{"compound": "amorphous oxide of Ga and Zn in the atomic ratio 2:1", "system": "O atom (neighbours Ga at 1.83 Å (which has 4 O), Ga at 1.84 Å (4 O), Zn at 1.94 Å (4 O); 2.25 Å from the defect) at an O vacancy (charge 0; the missing O was bonded to 2 Ga and 1 Zn; nearest metals Ga at 1.4 Å, Ga at 1.7 Å, Zn at 2.3 Å, Ga at 3.1 Å and Ga at 3.1 Å)", "method": "LAK ΔSCF on r2SCAN geometries", "remark": "not checked against measurements; a learned potential made the glass", "core-level O 1s binding-energy shift (relative to its element's mean in the defect-free film) [eV]": 0.32}
{"compound": "amorphous Ga2O3", "system": "random atom, no defects introduced", "method": "LAK ΔSCF on r2SCAN geometries", "remark": "not checked against measurements; a learned potential made the glass", "core-level O 1s binding-energy shift (relative to its element's mean in the defect-free film, mean over the 5 sites where it's bonded to 4 Ga) [eV]": -0.05}
{"compound": "SiO2/Si0.75Ge0.25(001) system with the in-plane lattice parameter fixed to that of Si", "system": "O atom (bonded to 2 Si at 1.60 to 1.64 Å with an angle of 150°; 3.0 Å from the defect's centre; 4.2 Å into the amorphous SiO2 from the interface) at interstitial H (charge -1; 4.5 Å into the amorphous SiO2 from the interface) in a stack", "method": "PBEsol ΔSCF on HSE06 geometries", "remark": "atoms' shifts narrowly missed their lab check; one small model of the interface; the alloy is an ordered stand-in", "core-level O 1s binding-energy shift (relative to the mean line inside the amorphous SiO2 without the defect) [eV]": -1.04, "initial-state part of the O 1s shift (relative to the mean line inside the amorphous SiO2 without the defect) [eV]": -0.83, "final-state (screening) part of the O 1s shift (relative to the mean line inside the amorphous SiO2 without the defect) [eV]": -0.21}
{"compound": "amorphous In-Zn oxide (In:Zn = 1:1)", "system": "O atom (of a hydroxyl; neighbours Zn at 1.98 Å (which has 3 O), In at 2.30 Å (6 O), Zn at 2.40 Å (5 O); H at 0.991 Å; 0.99 Å from the defect) at interstitial H (charge -1; as a hydroxyl; nearest metals Zn at 2.3 Å, In at 2.5 Å, Zn at 2.5 Å, Zn at 2.7 Å and In at 3.0 Å)", "method": "LAK ΔSCF on r2SCAN geometries", "remark": "a learned potential made the glass; it may ionize in a larger cell; metals trap two of the electrons, and in HSE06 such forms are almost never as stable as charge +1; includes a lasting rearrangement of the glass; without the cell's charged background, about 0.2 eV higher per unit of positive charge", "core-level O 1s binding-energy shift (relative to its element's mean in the defect-free film) [eV]": 0.60}